DFT results

* Cu4/Ag(111), lowest form found, unreacted with the surface: r²SCAN+rVV10 (remark: this method missed its lab check) E_b/n relative to isolated adatoms (positive = attractive) 0.40 eV, E_detach (one atom to an isolated adatom) 0.74 eV, formation energy per atom with respect to bulk metal 0.98 eV, E_bind per atom, free-atom reference (positive = stable) 3.16 eV, E_2 + E_2 − E_N (adsorbed clusters, N the total number of atoms) 1.10 eV
* 5-atom Sb nanocluster on adsorbate-free beta-Mo₂N(001), lowest form found, unreacted with the surface: r²SCAN+rVV10 (remark: this method missed its lab check; a much lower form may have been missed; the slab's magnetism may be an artefact; a cluster fell apart in this method) E_b/n relative to isolated adatoms (positive = attractive) -0.80 eV, E_bind per atom, free-atom reference (positive = stable) 3.92 eV, E_3 + E_2 − E_N (adsorbed clusters, N the total number of atoms) -0.27 eV
* Bi4/Ru(0001), lowest form found, unreacted with the surface: r²SCAN+rVV10 (remark: this method missed its lab check; a larger cell may hold a lower, longer shape) E_b/n relative to isolated adatoms (positive = attractive) 0.05 eV, E_detach (one atom to an isolated adatom) 0.02 eV, E_bind per atom, free-atom reference (positive = stable) 4.35 eV, E_2 + E_2 − E_N (adsorbed clusters, N the total number of atoms) 0.03 eV
* Co2/Cu(100), lowest form found, unreacted with the surface: r²SCAN+rVV10 (remark: this method missed its lab check) E_b/n relative to isolated adatoms (positive = attractive) 0.22 eV, E_detach (one atom to an isolated adatom) 0.43 eV, E_bind per atom, free-atom reference (positive = stable) 3.62 eV
* a 3-atom Cu cluster on Si(110), with one H on each top Si atom, lowest form found, unreacted with the surface: r²SCAN+rVV10 (remark: this method missed its lab check; rests on an intact structure that is metastable against reacting with the surface) E_b/n relative to isolated adatoms (positive = attractive) 0.39 eV, E_detach (one atom to an isolated adatom) 0.65 eV, formation energy per atom with respect to bulk metal 1.96 eV, E_bind per atom, free-atom reference (positive = stable) 2.18 eV
* graphene-supported Ti_3 cluster, lowest form found, unreacted with the surface: rev-vdW-DF2 (remark: the same calculation in r2SCAN+rVV10 missed its lab check) E_b/n relative to isolated adatoms (positive = attractive) 1.37 eV, E_detach (one atom to an isolated adatom) 2.20 eV, formation energy per atom with respect to bulk metal 2.24 eV, E_bind per atom, free-atom reference (positive = stable) 3.14 eV
* a 2-atom Ir cluster on bare rutile TiO2(110), lowest form found, unreacted with the surface: r²SCAN+rVV10 (remark: this method missed its lab check; depends on the slab's thickness) E_b/n relative to isolated adatoms (positive = attractive) 1.32 eV, E_detach (one atom to an isolated adatom) 2.63 eV, formation energy per atom with respect to bulk metal 3.59 eV, E_bind per atom, free-atom reference (positive = stable) 3.99 eV
* Sn_5 on clean MgO(100), lowest form found, unreacted with the surface: PBEsol (remark: the same calculation in r2SCAN+rVV10 missed its lab check) E_b/n relative to isolated adatoms (positive = attractive) 1.52 eV, E_detach (one atom to an isolated adatom) 1.64 eV, E_3 + E_2 − E_N (adsorbed clusters, N the total number of atoms) 2.03 eV
* Sb_2 on clean GaN(101̄0), lowest form found, unreacted with the surface: HSE06+D3(BJ)//r²SCAN+rVV10 (remark: the same calculation in r2SCAN+rVV10 missed its lab check) E_b/n relative to isolated adatoms (positive = attractive) 0.79 eV, E_detach (one atom to an isolated adatom) 1.58 eV, E_bind per atom, free-atom reference (positive = stable) 3.30 eV
* Ru_6 cluster supported on a WSe₂ monolayer, lowest form found, unreacted with the surface: HSE06+D3(BJ)//r²SCAN+rVV10 (remark: the same calculation in r2SCAN+rVV10 missed its lab check; its magnetic state differs between methods) E_b/n relative to isolated adatoms (positive = attractive) 1.23 eV, E_bind per atom, free-atom reference (positive = stable) 3.38 eV
* 6-atom Cu cluster on TiN(111), with a full layer of O in the places of the next N, and H on one O in three, lowest form found, unreacted with the surface: RPBE (remark: the same calculation in r2SCAN+rVV10 missed its lab check; the intact adatom is only metastable; rests on an intact structure that is metastable against reacting with the surface; an idealized termination) E_b/n relative to isolated adatoms (positive = attractive) 1.47 eV, E_detach (one atom to an isolated adatom) 1.82 eV
* 4-atom silver cluster supported on the bare (101̄0) surface of wurtzite ZnO, lowest form found, unreacted with the surface: rev-vdW-DF2 (remark: the same calculation in r2SCAN+rVV10 missed its lab check) E_b/n relative to isolated adatoms (positive = attractive) 0.79 eV, E_detach (one atom to an isolated adatom) 1.16 eV, formation energy per atom with respect to bulk metal 0.83 eV, E_bind per atom, free-atom reference (positive = stable) 1.94 eV, E_2 + E_2 − E_N (adsorbed clusters, N the total number of atoms) 0.28 eV